DFT results

formula & space group & theory & remark & magnetic moment [μ_B/atom] \\
\hline
Ni3Cu2 & R-3m & r2SCAN & the magnetic order is undecided & 0.00 \\